Simulation summary

With r²SCAN, we obtain for AgTiAl₂ in P6̄m2 an enthalpy of formation of -0.22 eV/atom.